Computed values

We ran r²SCAN+rVV10 on K2P2S6 (Immm) and found that its ⟨q_Bader⟩(K) is 0.85 e, its ⟨q_Bader⟩(P) is 1.75 e and its ⟨q_Bader⟩(S) is -0.87 e. We ran r²SCAN+rVV10 on DyHoCBr2 (P3m1) and found that its splitting of the top two valence bands is 0.00 eV.